## ordered YSc₂.₅In₀.₅N₄ (R3m), substitutional phosphorus on the nitrogen site (P_{N}) (site 3 of 8), 1 in 24
GGA-PBEsol results
calculated HOMO-LUMO gap: 0.000 eV

## yttrium tungsten nitride (YWN₃) (Ama2), (010) surface, 7.2 Å film
HSE results
calculated minimum direct band gap: 3.067 eV